Calculated properties

Crystal & Space group & System & Method & Remark & Isotropic part of the ⁷⁵As hyperfine interaction [MHz] & ⁷⁵As anisotropic hyperfine constant b (A∥ = a + 2b) [MHz] \\
\hline
AsGa & - & O substitutional on As next to a Ga vacancy (O_As–V_Ga), charge 0, spin 1, about Cs symmetry, nucleus: As with 4 Ga at 2.45 to 2.49 Å, 6.77 Å from the atom with the most spin, mean of 2 alike & HSE06 & the isotropic part lacks core polarization; in a test radical the isotropic part was over 25% off the all-electron value & 13.1 & 5.76 \\
4H-SiC & P63mc & As on Si's site next to interstitial H, 4H polytype, charge +1, spin 1/2, on the quasi-cubic site of Si, about Cs symmetry, nucleus: As with 3 C at 1.92 Å, part of the defect and with the most spin & PBEsol on HSE06 geometries & this charge is never the stable one; the isotropic part lacks core polarization; in a test radical the isotropic part was over 25% off the all-electron value & 1418 & 131 \\